Formula & Space group & System & Functional & Remark & Isotropic ⁶⁹Ga hyperfine coupling a [MHz] & Axial ⁶⁹Ga hyperfine coupling b (A∥ = a + 2b) [MHz] \\
\hline
β-Ga$_{2}$O$_{3}$ & - & F-N pair (F$_{O}$–N$_{O}$), charge +1, spin 1/2, on the O site with 3 Ga at a mean 1.91 Å and the O site with 3 Ga at a mean 1.87 Å, about C1 symmetry, nucleus: Ga with 1 N at 1.93 Å and 4 O at 1.94 to 2.08 Å, 1.93 Å from the atom with the most spin & DD-PBE0 on HSE06 geometries & the isotropic part lacks core polarization & -135 & 2.30 \\
wurtzite GaN & P6$_{3}$mc & Ge-vacancy pair (Ge$_{Ga}$–V$_{Ga}$), charge 0, spin 1, about C1 symmetry, nucleus: Ga with 4 N at 1.92 to 1.95 Å, 1.92 Å from the atom with the most spin, the lower in isotropic coupling's size of 2 such & r²SCAN on HSE06 geometries & the isotropic part lacks core polarization; in a test radical the isotropic part was over 25% off the all-electron value & -51.7 & 0.60 \\
ZnGaInO$_{4}$ & P2/m & substitutional Mn on the Ga site (Mn$_{Ga}$), Ga and Zn ordered in rows, charge 0, spin 2, about Cs symmetry, nucleus: Ga with 5 O at 1.90 to 2.08 Å, 3.03 Å from the atom with the most spin & r²SCAN on HSE06 geometries & the isotropic part lacks core polarization; in a test radical the isotropic part was over 25% off the all-electron value & 19.8 & 0.98 \\
ZB GaAs & - & C at an interstitial site (C$_{i}$), charge +1, spin 1/2, about C2v symmetry, nucleus: Ga with 4 As at 2.44 to 2.45 Å, 7.33 Å from the atom with the most spin, mean of 4 alike & r²SCAN on HSE06 geometries & the isotropic part lacks core polarization; in a test radical the isotropic part was over 25% off the all-electron value & 9.12 & 0.78 \\
corundum (Al$_{2}$O$_{3}$) & - & substitutional Ga on the Al site (Ga$_{Al}$), charge +1, spin 1/2, about C1 symmetry, nucleus: Ga with 5 O at 1.83 to 2.04 Å, part of the defect, 2.4 Å from the atom with the most spin & PBEsol on HSE06 geometries & the isotropic part lacks core polarization & -27.7 & 1.57 \\